Computed values

Q: What does r2SCAN+rVV10 give for Zr3AsS5 in C2/m?
A: The calculated smallest direct band-gap energy E_g,dir is 0.64 eV.

Q: What does HSE06 give for cubic As2 Br3 Zn4 in Pa-3?
A: The calculated smallest direct band-gap energy E_g,dir is 2.65 eV.

Task: estimate the r2SCAN result for cristobalite-type BPO4 in I-4.
Answer: calculated smallest direct band-gap energy E_g,dir 8.44 eV

Task: estimate the HSE06 result for K2Ag2US4 in C2/m.
Answer: calculated smallest direct band-gap energy E_g,dir 2.44 eV and calculated fundamental gap including spin–orbit effects 2.11 eV

Task: estimate the HSE06 result for monoclinic Co5 Ge5 Li3 Ta2 Ti3 in C2.
Answer: calculated smallest direct band-gap energy E_g,dir 1.87 eV

Task: estimate the HSE06 result for orthorhombic Ag1 Hg1 In1 Se3 in C222_1.
Answer: calculated smallest direct band-gap energy E_g,dir 1.32 eV

Q: What does HSE06 give for rhombohedral Ag1 N4 Pa3 S2 in R3m?
A: The calculated smallest direct band-gap energy E_g,dir is 2.68 eV, the calculated fundamental gap including spin–orbit effects is 2.36 eV, the theoretical density is 9.01 g/cm3 and the energy above the convex hull of competing phases is -8 meV/atom.

Task: estimate the r2SCAN+U result for triclinic O6 Ta1 V2 in P1.
Answer: calculated smallest direct band-gap energy E_g,dir 1.18 eV

Q: What does HSE06 give for orthorhombic Ag1 Ba2 H2 In1 P2 in Pmna?
A: The calculated smallest direct band-gap energy E_g,dir is 1.68 eV.

Q: What does r2SCANh give for triclinic Cs1 Ge3 Hf4 O16 Rb3 in P1?
A: The calculated smallest direct band-gap energy E_g,dir is 4.66 eV, the theoretical density is 4.65 g/cm3 and the energy above the convex hull of competing phases is 26 meV/atom.

Task: estimate the HSE06 result for triclinic Bi6 O12 Pb1 in P-1.
Answer: calculated smallest direct band-gap energy E_g,dir 2.22 eV and calculated fundamental gap including spin–orbit effects 2.08 eV

Task: estimate the HSE06 result for monoclinic Ba2 La1 Nb1 O6 in P2_1/c.
Answer: calculated smallest direct band-gap energy E_g,dir 4.68 eV